Compound	Space group	Theory	Result
ScHf3As4	I4/mmm	r2SCAN	free-carrier plasma frequency 5.27 eV; rms band velocity at the Fermi level 7.60 ×10⁵ m/s; figure of merit ρ_0λ 14.1 ×10⁻¹⁶ Ω m²; lowest plasma frequency ω_p 3.70 eV; ħω_p (max) 5.90 eV; ρλ product along the best axis 11.6 ×10⁻¹⁶ Ω m²
Sr2Ir2In	Immm	r2SCAN	free-carrier plasma frequency 3.58 eV; rms band velocity at the Fermi level 5.83 ×10⁵ m/s; figure of merit ρ_0λ 24.0 ×10⁻¹⁶ Ω m²; lowest plasma frequency ω_p 2.40 eV; ħω_p (max) 4.08 eV; ρλ product along the best axis 19.2 ×10⁻¹⁶ Ω m²
trigonal MgTa3Fe8	P3m1	r2SCAN	free-carrier plasma frequency 2.71 eV; rms band velocity at the Fermi level 2.35 ×10⁵ m/s; figure of merit ρ_0λ 16.9 ×10⁻¹⁶ Ω m²; charge-current spin polarization P_j 19 %
Ru2SnGe	P4/mmm	r2SCAN	free-carrier plasma frequency 4.82 eV; rms band velocity at the Fermi level 8.17 ×10⁵ m/s; figure of merit ρ_0λ 18.7 ×10⁻¹⁶ Ω m²; lowest plasma frequency ω_p 4.53 eV; ħω_p (max) 4.96 eV; ρλ product along the best axis 17.8 ×10⁻¹⁶ Ω m²